Computed values

At the SevenNet-0 (machine-learned potential) level, monoclinic ordered Si1.5Ge0.5C(1 0 0) (C2) (t_film = 10.2 Å) shows a surface energy σ of 0.88 J m-2.